Calculated properties

[HSE06] Ge1 Ni1 Sn2 Sr1 [I4mm], neutral Ni_Ge defect, relative to the pure elements, supercell of 25 atoms (remark: doubtful: it includes the strain energy of another functional's geometry): E_f = 0.85 eV
[MS1] Ga2B5N6As [Cm], neutral B vacancy (site 3 of 5), 42-atom cell, from the pure elements (remark: doubtful: it includes the strain energy of another functional's geometry): E_f = 2.70 eV